Calculations on thermal ALD of Ir on Ir(211) from Ir(MeCp)(cod), then O3, then H2 (doses: 10 Pa for 2 s then 100 Pa for 10 s then 100 Pa for 10 s, with 5 s purges, cod: 1,5-cyclooctadiene) with a mean-field microkinetic model on rev-vdW-DF2 (worse than guessing on published processes) (remark: this model missed its lab check; every site acts as a step edge in the model; the precursor already loosens a ligand as it lands; the model has no sink for the precursor's carbon, so any that stays limits growth; etching; that may be false, as this functional puts deposition too far uphill; the outcome rests on a by-product's vapour pressure, which is very unsure; etching may be this functional's error) yield a net Ir deposition per ALD cycle at 400 °C of -5.4 atoms/nm².